Formula  Space group  Case  Theory  Remark  Result
ordered Mg₀.₅Hg₀.₅Se  P2₁/m  neutral native Hg interstitial, 32 atoms per supercell, pure elements as reference  DFT (PBEsol)  -  formation enthalpy 1.7 eV
(001) BaCaSn surface  Pnma  d_slab = 4.8 Å  HSE03  -  computed minimum direct energy gap 0.680 eV
Y4Bi3  I-43d  Sb substituting for Bi, 1 in 12  HSE03  -  D(E) averaged from about 0.4 eV below to about 0.4 eV above EF 0.881 states/eV per atom
Au₃CuPd₂  C2/m  Co substituting for Pd (site 1 of 3), 1 out of 12  MACE-MPA-0 (machine-learned potential)  -  energy of substitution 1.0 eV
AsLiSn  R-3m  -  SevenNet-0 (machine-learned potential)  -  formation energy from the elements -0.4 eV atom⁻¹
Zr2Ag3  P4/nmm  -  r2SCAN+D3(BJ)-ATM  -  mean atomic volume 19 Å³ per atom
ZrCr5MoP4  Amm2  -  AM05  -  D(E) averaged from about 0.4 eV below to about 0.4 eV above EF 1.014 states/eV per atom; near-EF spin polarization 10.75 %; maximum site-projected spin moment 0.479 Bohr magnetons
(10-10) B₃Ir₂ surface  P6₃/mmc  d_slab = 5.4 Å  HSE12  doubtful  work function 5.3 eV
InGaSTe  Pm  neutral In vacancy (next to 1 In and 3 Te), 32-atom cell  HSE06 hybrid DFT  -  computed largest gap near EF 0.448 eV; computed occupied-unoccupied gap 0.000 eV; maximum site-projected spin moment 0.210 Bohr magnetons
ScNi2Al3  P63/mmc  neutral Al-on-Ni antisite, 48-atom cell, from the pure elements  HSE06 hybrid DFT  doubtful: it includes the strain energy of another functional's geometry  formation enthalpy 1.2 eV
Co₂FeNiSe₆  R3  neutral Ni antisite on the Co site (site 1 of 2), 30-site supercell  HSE06 hybrid DFT  -  D(E) averaged from about 0.4 eV below to about 0.4 eV above EF 0.282 states/eV per atom
CoNi₂PdTe₆  R3  Mn substituting for Ni (next to 1 Pd and 6 Te), 1 out of 6  PBEsol+SOC  -  D(E) averaged from about 0.4 eV below to about 0.4 eV above EF 0.658 states/eV per atom; total spin magnetic moment of the cell 2.565 Bohr magnetons; maximum site-projected spin moment 2.522 Bohr magnetons; highest atom-resolved orbital moment mL in absolute value 0.099 Bohr magnetons